DFT results

* interstitial H near the interface of amorphous La2O3 on amorphous SiO2, 4.0 Å into the amorphous La2O3 from interface 1, bonded to 1 O at charge +2, bonded to 2 La at charge -1: r²SCAN (remark: one site in one model; a metastable level in HSE06; the H stays a proton, with its electrons on the stack's own atoms; a charge may be bound only by the small cell; its depth differs with its charge; the same calculation in HSE06 missed its lab check) transition level above valence band of amorphous La2O3 (0/-1) 1.57 eV